DFT results

V_O–2H complex near the interface of a-SiO₂ on a-InGaZnO₄, 2.2 Å into the amorphous InGaZnO4 from interface 2
functional: HSE06
remark: one site in one model; the defect moves or rebonds away from this site; an unsure charge correction; a lower structure may be missing; the passivant doesn't stay bonded at the defect; a nearby site is lower; a lower state of another sort isn't counted; includes a wider rearrangement of the stack; not checked against measurements
binding energy (positive if bound) relative to 2 separate atoms of interstitial H 6.0 Å into the amorphous InGaZnO₄, Fermi level at the VBM of amorphous InGaZnO₄: -0.38 eV
dissociation energy into 2 separate interstitial H atoms 6.0 Å into amorphous InGaZnO₄ (positive if bound), Fermi level at midgap in amorphous InGaZnO₄: -0.38 eV
E_b (positive = bound) vs. 2 isolated interstitial H atoms 6.0 Å into a-InGaZnO₄, E_F at the CBM of a-InGaZnO₄: -0.38 eV